| formula | space group | system | theory | remark | result |
|---|---|---|---|---|---|
| trigonal AgNi2Te3 | P-3m1 | S-for-Te substitution (S_Te), 1 in 18 | LDA | - | DOS within ~0.4 eV of E_F 0.415 states/eV per atom |
| hexagonal Pd6Ca2Ge3 | P-62m | (10-10) face, 18.9 Å film | PBEsol | - | specific surface energy 1.06 J/m^2 |
| tetragonal Al8V4Sc | I4/mmm | - | r2SCAN+rVV10 | - | DOS within ~0.4 eV of E_F 0.606 states/eV per atom |
| orthorhombic MnZr2Hf3 | Cmmm | - | r2SCAN+rVV10 | - | DOS within ~0.2 eV of E_F 0.562 states/eV per atom |
| monoclinic SnLiBr3 | P21/m | (010) face, 6.5 Å film | PBEsol | - | ionization potential (IP) 5.78 eV |
| Rh4NiIn5 | P4/mmm | (110) surface, 8.8 Å film | LDA | - | electron work function 4.66 eV |
| MnHfSb2 | P-3m1 | (10-10) surface, 13.7 Å film | HSE06 | - | calculated band gap 0.00 eV |
| LaInPo2 | Amm2 | Tl substituting for In, 1 in 6 | r2SCAN | - | lattice parameter a 4.798 Å; b-axis lattice constant 4.561 Å; unit-cell edge length c 12.40 Å; average bond length at the dopant site (7 nearest neighbors) 3.324 Å; atomic volume change ΔΩ/Ω_0 0.408 % |
| L12 Ni3Ge | Pm-3m | - | r2SCAN+SOC | - | DOS within ~0.4 eV of E_F 0.646 states/eV per atom |
| orthorhombic Si4GeSn3 | Pmm2 | neutral Si vacancy (V_Si) (site 3 of 3), 32-atom cell | HSE06 | - | DOS within ~0.4 eV of E_F 0.208 states/eV per atom |
| tetragonal Pd2Pt4Mg2B | I4/mmm | - | PBEsol | - | softest optical mode frequency at q = 0 (negative if unstable) 60.36 cm-1 |
| monoclinic V2Y2O7 | C2/m | S-for-O substitution (S_O) (site 3 of 3), 1 in 21 | HSE06 | doubtful | calculated largest eigenvalue gap in the neighborhood of the Fermi level 1.244 eV |
| MgMoF6 | C2/m | - | vdW-DF-C09 | - | heat of formation -2.89 eV/atom |
| Ti2GaGe3 | Amm2 | (010) surface, 10.9 Å film | r2SCAN | - | specific surface energy 1.84 J/m^2 |
| monoclinic Bi2Sb2SeTe5 | C2/m | - | rVV10 | - | lattice parameter a 7.611 Å; b-axis lattice constant 4.389 Å; unit-cell edge length c 20.57 Å |
| orthorhombic IrCs2OCl5 | Cmcm | (001) face, 17.3 Å film | HISS | - | magnetization M 0.22 μ_B/atom |